Compound & Case & Functional & Remark & Result \\
\hline
Pca2_1 ZrO$_2$ (011) slab in vacuum (12 cation layers) & P$_s$ along c, 1 × (OH⁻ on the + face, H⁺ on the − face) adsorbed per cell of area 38 Å² & one-shot HSE06 on r2SCAN+rVV10 orbitals and geometries & not checked against measurements; the bare film is only metastable & H$_2$O uptake energy of the bare film, normalised to the number of charge pairs placed on its faces (negative if favourable) -3.416 eV \\
Pca2_1 Hf$_{0.5}$Zr$_{0.5}$O$_2$ (001) slab in vacuum (6 cation layers) & [001] polar axis, layer-by-layer Hf/Zr ordering, H$_2$O adsorption on both faces (2 per face per 26 Å²), faces assigned by as-cut polarity & LDA on r2SCAN+rVV10 geometries & the same calculation in r2SCAN+rVV10 missed its lab check; the film left that phase as it relaxed, and what it became depends on the search; rough, as the bare film leaves this phase & ΔE per adsorbed H$_2$O with respect to the clean film (negative when adsorption is favored) -1.922 eV \\